Crystal & System & Functional & Ge-Ge WBO (bond to leaving group) & Charge of the central Ge in Knizia's intrinsic atomic orbital scheme [e] & net atomic charge of the leaving Ge from IAO population analysis [e] \\
\hline
intermediate in the aqueous oxidation of the Ge-Ge bond of Ge(OGeH3)2(GeH3)-GeH3 (a cluster model of germanium under its native oxide) by peracetic acid & 3 further explicit waters, etchant at 1 mol/L, multistep oxidation; at this point: adduct & ωB97M-V/SMD//B3LYP-D4 & 0.93 & 0.86 & 0.28 \\
intermediate in the aqueous oxidation of the Ge-Ge bond of Ge(OGeH3)3-GeH3 (a cluster model of germanium under its native oxide) by HO2⁻ & 3 further explicit waters, etchant at 1 mol/L, multistep oxidation; at this point: adduct & ωB97M-V/SMD//B3LYP-D4 & 0.87 & 1.29 & 0.22 \\